When BaIr2Bi2 (I4/mmm, No. 139) is calculated with r2SCAN meta-GGA, the theoretical E_gap is 0.00 eV. We ran PBE0@PBE on La4HfZr2O12 (R-3, No. 148) and found that its theoretical E_gap is 6.74 eV.